Ga₃P₄ (P3, trigonal) | r²SCAN+rVV10 | formation energy: -0.39 eV/atom
F₇LaRu (P2/c, monoclinic) | r²SCAN+rVV10 | formation energy: -3.09 eV/atom
AsNi₃Ti₂Zr (Cmcm, orthorhombic) | DFT (r2SCAN) | formation energy: -0.51 eV/atom
Cu₃Ge₂Sb₅ (P1, triclinic) | r²SCAN+rVV10 | formation energy: 0.04 eV/atom